First-principles data

1. Ti2Cd in I4/mmm, +1.6% biaxial strain in the (001) plane, other dimensions held: r²SCAN (remark: doubtful) Drude ħω_p (ab-plane component) 3.055 eV